- monoclinic HfO2 (P21/c), S on O's site next to Ti on Hf's site, charge -1, spin 1/2, on the O site with 3 Hf at a mean 2.08 Å, about C1 symmetry: DFT-HSE06 spin population summed over all Hf atoms 0.02 electrons, spin population summed over all O atoms 0.08 electrons, spin population summed over all S atoms 0.01 electrons, spin population summed over all Ti atoms 0.89 electrons
- Si0.5Ge0.5(100), with OH on each dimer's Si and H on its Ge, on alternate sides of the row, band of the O-H stretch of weakly hydrogen-bonded OH bonded to Si (2 modes per cell) at the reacting site after the step O-H* + HfCl4 → O-HfCl3* + HCl, 1.2 nm² cell: rev-vdW-DF2 (remark: not checked against measurements; one random arrangement of the alloy; the product may have lower forms) per-cell infrared absorption intensity for light polarized normal to the surface 67 km/mol
- hydroxylated α-Al2O3(0001) termination with 15.3 μ-OH/nm², Si atom (in SiH2; bonded to 2 H, and to 2 O of the surface) of the adsorbed product of the step O-H* + O-SiH3* → (O)2SiH2* + H2 (earlier: SiH3(NiPr2) binds at O-H and loses NiPr2 as HNiPr2), adsorbed at a surface density of 0.73 × 10¹⁴ per cm²: PBEsol ΔSCF on r²SCAN+rVV10 geometries (remark: not checked against measurements; the product may have lower forms) Si 2p3/2 core-level shift with respect to gaseous SiH3(NiPr2) (its Si bound to 3 H and N) -1.00 eV
- hafnium silicate (I4_1/amd, #141), substitutional Ti on the Hf site (TiHf), charge -1, spin 1/2, about D2d symmetry, nucleus: O with 1 Si at 1.61 Å, 1 Ti at 2.12 Å and 1 Hf at 2.20 Å, 2.12 Å from the atom with the most spin, mean of 4 alike: PBEsol on HSE06 geometries isotropic hyperfine interaction with the oxygen-17 nucleus 7.21 MHz, electron–nuclear dipolar coupling constant T for ¹⁷O (A∥ = A_iso + 2T) -1.74 MHz, electric quadrupole interaction constant eQV_zz/h of O-17 2.82 MHz, spin-up minus spin-down electron count in the atom's Voronoi cell 0.020 electrons
- ordered Hf0.5Zr0.5O2 (Pc, #7), defect pair of substitutional C on the O site and substitutional Sr on the Hf site (CO–SrHf), polar orthorhombic phase, Hf and Zr in alternate (001) planes, charge -1, spin 1/2, on the O site with 2 Hf and 1 Zr at a mean 2.11 Å, about C1 symmetry, nucleus: O with 1 C at 1.45 Å, 2 Zr at 2.27 to 2.28 Å and 2 Hf at 2.28 to 2.60 Å, 1.45 Å from the atom with the most spin: DFT-HSE06 oxygen-17 hyperfine interaction tensor eigenvalue closest to zero 3.39 MHz, ¹⁷O principal hyperfine coupling constant (middle by magnitude) 5.26 MHz, largest-magnitude principal value of the ¹⁷O hyperfine tensor -37.5 MHz, core-polarization contribution to the ¹⁷O isotropic hyperfine coupling constant 10.5 MHz
- amorphous In-Ga-Zn oxide (In:Ga:Zn = 4:1:1), O atom (bonded to 1 In, 1 Ga and 1 Zn; 3.75 Å from the defect) at an O vacancy (charge 0; the missing O was bonded to 2 In, 1 Ga and 1 Zn; nearest metals Zn at 1.7 Å, Ga at 1.7 Å, In at 2.4 Å, In at 2.4 Å and Ga at 3.3 Å): DFT-r2SCAN (remark: not checked against measurements; a learned potential made the glass; with the core hole its sign may differ) initial-state ΔBE(O 1s) vs. the O mean in the defect-free film -0.22 eV, O 1s binding energy shift in the initial-state approximation, relative to the same atom without the defect -0.03 eV
- clean silicon (100) surface with p(2×2) dimer buckling, gain peak (mostly the symmetric C-H stretch of CH3 bonded to Si) in the infrared difference spectrum (after less before, reacting groups only, field normal to the surface, 20 cm-1 line width) of the step SiMe3Cl → SiMe3* + Cl*, simulation cell of 1.2 nm²: r²SCAN+rVV10 (remark: not checked against measurements; the product may have lower forms) IR intensity gained per cell (single-line equivalent at equal height) 2.1 km/mol
- hydroxylated w-ZnO(0001) with a bridging OH coverage of 5.6 nm⁻², surface O atom (bonded to 2 H and Zn; donating an H bond to O; 0.6 Å above the adsorbate-free surface's top heavy atom) beside intact adsorbed BCl3, adsorbed at a surface density of 0.92 × 10¹⁴ per cm²: PBEsol ΔSCF on r²SCAN+rVV10 geometries (remark: its lab check passed, but had no case like this; the slab has an unscreened polarization field; the slab's own field lowers the top's lines by roughly 0.2 eV against the substrate's; at best metastable, as a reacted form is lower; a bond of the surface opens) O 1s core-level binding energy (CLBE, from the surface's pre-adsorption vacuum level, aligned to one measured peak) 536.11 eV, ΔBE(O 1s) vs. the substrate peak 2.59 eV
- TiC (Fm-3m), Os migration by the vacancy mechanism, on C's site, paired with a vacancy of C: optB86b-vdW on r²SCAN geometries (remark: not checked against measurements) vacancy–solute binding energy, positive for attraction 0.77 eV
- isolated slab with 6 metal-atom layers built from bulk P21/c Hf0.5Zr0.5O2 in the (-111) orientation, Hf and Zr in alternate planes, with 2 H2O taken up on each face, doped with 1 Ge for Hf per 44 Å² cell, dopants in the outermost cation layer at the face with the higher vacuum level before doping: LDA on r²SCAN+rVV10 geometries (remark: the same calculation in r2SCAN+rVV10 missed its lab check; includes a lasting rearrangement of the host) energy change on moving Ge from the film's middle to the site, negative if favorable -0.645 eV per Ge
- 2H-WSe2 (P63/mmc) with F on 2.08% of the Se sites (6.7×10²⁰ cm⁻³), bulk layered crystal, periodic array of neutral dopants, at the undoped r2SCAN+rVV10 lattice, site symmetry m, no spin-orbit coupling: r²SCAN on r²SCAN+rVV10 geometries (remark: not checked against measurements; another form is close in energy, and other methods may prefer it) proportion of the CBM wavefunction residing on F 0.9 %, difference in conduction band edge energy between spin channels (minority minus majority) -0.014 eV
- initially bare Mo(100), then modified (added Cl: 10.1 per nm²), recoil ejection of Cl from the surface, kick along the outward normal to the Cl atom, which has 2 Cl-Mo bonds to the surface and is outermost, 0.79 nm² cell at 0 K: r²SCAN+rVV10 on r²SCAN geometries (remark: the same calculation in r2SCAN missed its lab check on differences between elements' cohesive energies) E_removal (neutral Cl to infinite separation, unrelaxed) 4.10 eV